* BaCaZn in I4mm: vdW-DF3-opt2 density of states N(E) averaged over approximately EF ± 0.2 eV 1.012 states/eV per atom, mean Fermi speed 3.546 10⁵ m/s
* Sn1 Ti1 Zr1 (100) in No. 139, slab thickness = 7.9 Å: GAM density of states N(E) averaged over approximately EF ± 0.2 eV 1.109 states/eV per atom, spin polarization ratio near the Fermi energy 6.54 %
* C1 Th1, thin (001)-oriented layer, thickness ≈ 8 Å: HSE06 density of states N(E) averaged over approximately EF ± 0.2 eV 0.210 states/eV per atom
* Sc4IrCu2Al in R-3m: r²SCAN+SOC density of states N(E) averaged over approximately EF ± 0.2 eV 0.553 states/eV per atom
* C3 Sc2 W2 (001) in No. 12, slab thickness = 5.2 Å: r2SCAN density of states N(E) averaged over approximately EF ± 0.2 eV 0.581 states/eV per atom
* Al2 Mo1 Ti3 (11-20) in No. 164, slab thickness = 8.9 Å: PBEsol density of states N(E) averaged over approximately EF ± 0.2 eV 1.015 states/eV per atom
* PdAu4Ag3 in I4/mmm, (100) surface, 10.1 Å film: PBEsol density of states N(E) averaged over approximately EF ± 0.2 eV 0.276 states/eV per atom
* Bi1 In2 Ni2 in No. 156: HSE06 density of states N(E) averaged over approximately EF ± 0.2 eV 0.363 states/eV per atom